Computed values

With HSE06, we obtain for interstitial Fe in zinc-blende SiGe [F-43m] (an ordered alloy, charge 0, spin 1, about Td symmetry, nucleus: Si with 4 Ge at 2.40 Å, 9.9 Å from the atom with the most spin, mean of 12 alike) a ∫(ρ↑ − ρ↓) dV over the atom's Voronoi cell of 0.000 electrons. With r²SCAN+rVV10//rev-vdW-DF2, we obtain for CH2CH_ad → CH2C_ad + H_ad on RhSi(011) (MnP-type, Si-terminated, axes b < a < c) (remark: not checked against measurements) an energy change of the surface reaction, each species adsorbed on its own of 0.47 eV. Calculations on the reaction of adsorbed cyclo[CH(O)CH2CH2CHCHCH] with adsorbed O to adsorbed cyclo[CH(O)CH2CHCHCHCH] and OH on Ru(10-15) with harmonic transition-state theory on optB88-vdW//rev-vdW-DF2 (remark: the same calculation in rev-vdW-DF2 missed its lab check on barriers) yield a log10 of the forward rate constant in s⁻¹ at 200 °C, per site at unit coverages of -1.1, a log10 of the forward rate constant in s⁻¹ at 300 °C, per site at unit coverages of 1.4, a log10 of the forward rate constant in s⁻¹ at 400 °C, per site at unit coverages of 3.1 and a lg(k_rev/s⁻¹) at 300 °C, site-normalised, unit coverages of 0.6. Calculations on SrAu3In3 [Pmmn] (r2SCAN structure, axes a < b < c) with PBEsol + Boltzmann transport with a constant relaxation time (remark: the same calculation in r2SCAN missed its lab check on Hall coefficients for a constant mean free path; a component's sign depends on the scattering that is assumed) yield a low-field ordinary Hall constant at 295 K for a field applied along the a direction (positive if hole-like) of 3.91 ×10⁻¹⁰ m³/C, a normal Hall coefficient at 295 K (low field along b, negative for n-type conduction) of 1.12 ×10⁻¹⁰ m³/C, an ordinary Hall resistivity per unit field ρH/B at 295 K for weak B along c (negative for electron-like conduction) of -0.375 ×10⁻¹⁰ m³/C and an ordinary Hall coefficient R0 in the weak-field limit at 295 K, averaged over directions (negative for electron-like carriers) of 1.55 ×10⁻¹⁰ m³/C. Calculations on a surface Mo atom (bonded to 10 Mo, and to 2 C and Ru of the adsorbate; 0.1 Å below the adsorbate-free surface's top heavy atom) beside intact adsorbed tricarbonyl(2,3-dimethylbutadiene)ruthenium on bare Mo(110) (coverage 0.89 per nm²) with r²SCAN+rVV10 (remark: at best metastable, as a reacted form is lower) yield a min. Mo-Mo bond distance of 2.63 Å, an upper end of the Mo–Mo bond-length range of 3.21 Å, a distance from Mo to the nearest C atom of the adsorbate of 2.17 Å, a distance from Mo to its farthest bonded C neighbour in the adsorbate of 2.20 Å and a surface–adsorbate Mo–Ru bond length of 2.74 Å. Calculations on the reaction SiH2I2(g) → SiH2I* + I* (dissociative adsorption) at the two atoms of one dimer (bare Si and bare Si) on otherwise Cl-covered Si(001) with a (2×1) reconstruction (2.36 nm² cell) with r²SCAN+rVV10 (remark: not checked against measurements) yield an E_ads before reaction (negative = bound) of -0.94 eV and an overall reaction energy, from the separated reactants to the product of -2.50 eV. Calculations on the first transition state in the aqueous cleavage of the Ge-O bond of GeH(GeH3)2-OH (a cluster model of germanium) by H2O2 (keeping its O-O bond) (3 further explicit waters, etchant at 1 mol/L, associative path; at this point: Ge-O forms and 2 H transfers) with B3LYP-D4/C-PCM yield a germanium–oxygen separation along the bond to the leaving group of 1.997 Å, an abs(ν_imag) of 100 cm^-1, a forming Ge–O bond distance of 2.172 Å and a ∠(forming bond, bond to LG) of 165 degrees. With r2SCAN, we obtain for an O atom (bonded to 3 Ga; 2.61 Å from the defect) at an O vacancy holding two H (charge +2; as one H on metal and a hydroxyl; the missing O was bonded to 1 In and 2 Ga; nearest metals In at 2.0 Å, Ga at 2.2 Å, Ga at 2.2 Å, Ga at 3.2 Å and In at 3.3 Å) in amorphous In-Ga-O with In:Ga = 1:1 (remark: such values missed their lab check; a learned potential made the glass; the structure isn't a minimum in HSE06) a ¹⁷O quadrupolar coupling constant C_Q of 5.74 MHz and a ηQ of 0.40.